First-principles data

* Nb2AuC (R-3m), (10-10) plane strained biaxially by +1.5%: r2SCAN meta-GGA (remark: without LO-TO splitting) highest-frequency Γ mode without LO–TO splitting 644 cm^-1
* Ti2ZrS4Se2 (P3m1), +1% biaxial strain in the (0001) plane, other dimensions held: rVV10 (remark: without LO-TO splitting) highest-frequency Γ mode without LO–TO splitting 332 cm^-1
* LiAlSe2O8 (C2/m): DFT (PBEsol) (remark: without LO-TO splitting) highest-frequency Γ mode without LO–TO splitting 971 cm^-1
* Ag2CuAl3 (Cmmm): r2SCAN meta-GGA (remark: without LO-TO splitting) highest-frequency Γ mode without LO–TO splitting 305 cm^-1